Calculated properties

1. gas-phase electron-impact dissociative ionization e + ScHCl2 → ScCl2⁺ + H + 2e: CCSD(T)//ωB97X-D3(BJ) (remark: not checked against measurements) reaction threshold energy from thermochemistry at 0 K 10.19 eV
2. the gas-phase dissociative ionization e⁻ + Mg(vinyl)Cl → Mg(vinyl)⁺ + Cl + 2 e⁻: PBE0-D3(BJ)//ωB97X-D3(BJ) (remark: not checked against measurements) reaction threshold energy from thermochemistry at 0 K 11.52 eV
3. CoF2 + O⁺ + 2e⁻ channel in the electron ionization of gas-phase CoOF2: B2GP-PLYP-D3(BJ)//ωB97X-D3(BJ) (remark: not checked against measurements) reaction threshold energy from thermochemistry at 0 K 16.07 eV
4. gas-phase ion-pair formation e⁻ + GaH2(OiPr) → GaH2⁻ + OiPr⁺ (rearranged) + e⁻: B2GP-PLYP-D3(BJ)//ωB97X-D3(BJ) (remark: not checked against measurements) reaction threshold energy from thermochemistry at 0 K 8.70 eV